Simulation summary

We ran HSE on interstitial-type N defect near the boundary of non-crystalline HfO2 on non-crystalline In3GaZn2O8 (0.6 Å into the amorphous In3GaZn2O8 from interface 2, bonded to 2 O at charge +3, bonded to 2 Hf + 1 In + 1 O at charge -1) (remark: one site in one model; the glass itself may hold the carrier; includes a wider rearrangement of the stack; not converged with the cell's size; this method missed its lab check) and found that its ε(+3/+2) − E_VBM, a-In3GaZn2O8 is 1.42 eV, its trap depth below the conduction band of amorphous In3GaZn2O8, +3/+2 transition is 0.84 eV, its ε(+3/+2) − E_VBM, a-HfO2 is 1.41 eV, its trap depth below the conduction band of amorphous HfO2, +3/+2 transition is 4.15 eV, its ε(+2/+1) − E_VBM, a-In3GaZn2O8 is 1.94 eV and its trap depth below the conduction band of amorphous In3GaZn2O8, +2/+1 transition is 0.33 eV.
When O vacancy with added N near the amorphous Al2O3/amorphous In3GaZn2O8 interface (6.7 angstroms inside the In3GaZn2O8 (amorphous) from interface 2) is calculated with HSE (remark: one site in one model; the glass itself may hold the carrier; includes a wider rearrangement of the stack; an unsure charge correction; its depth differs with its charge; this method missed its lab check), the ε(+5/+4) − E_VBM, a-In3GaZn2O8 is 0.77 eV.